First-principles data

Compound	System	Theory	Remark	log10(R_Mo(110)/R_Si3N4) for uptake at 400 °C	log10(R_Mo(110)/R_Si3N4) for uptake at 550 °C
bare Mo(110) versus amorphous Si3N4 with 4.3 NH2 and 4.3 NH per nm²	initial uptake of MoCl5 after the inhibitor 1-octanethiol (100 Pa; a layer with a one-molecule gap in each cell wherever it stays), precursor partial pressure 10 Pa	transition-state theory on r²SCAN+rVV10 (no better than guessing on published processes)	this method missed its lab check on sticking probabilities; first steps on ideal surfaces, not a film's selectivity; one patch of a glass that a learned potential made; the slab has a lower form; this approach missed its lab check on selectivity; uptake on Mo(110) is rough; uptake on Si3N4 may be too high	-2.0	-2.0